Computed values

Task: estimate the PET-MAD-S 1.6+D3(BJ) (machine-learned potential) result for a sheet of ordered In<sub>0.5</sub>Ga<sub>0.5</sub>Se (bilayer, parallel stacking, Se over Ga).
Answer: binding energy of the two layers 0.292 J/m²

Task: estimate the CHGNet 0.3.0+D3(BJ) (machine-learned potential) result for a sheet of MoSTe (two layers, parallel, Te over a hollow).
Answer: binding energy of the two layers 0.663 J/m²

Q: What does PET-OMAD-S+D3(BJ) (machine-learned potential) give for a sheet of Sb<sub>2</sub>Se<sub>2</sub>Te (2L, θ = 180°, Se atop Se)?
A: The binding energy of the two layers is 0.396 J/m².

Task: estimate the PBE+D3(BJ) result for a sheet of ordered GaSe<sub>0.5</sub>S<sub>0.5</sub> (two monolayers stacked with a 180° twist, selenium above gallium).
Answer: binding energy of the two layers 0.284 J/m²